Calculated properties

| Formula | Symmetry | System | Functional | Result |
|---|---|---|---|---|
| Cu₈Ru | I4/mmm | - | GFN1-xTB (tight binding) | incompressibility 78 GPa |
| CaNb₂S₆ | C2/m | -1% uniaxial strain along [100] | N12-SX | calculated smallest direct gap 1.973 eV |
| HgZrF₆ | P3̄1c | - | r2SCAN | average electron effective mass 0.85 m_0 |
| SrZn₂YTe₄ | P2/m | - | MACE-MPA-0 (machine-learned potential) | volume per atom 30.3 A^3/atom |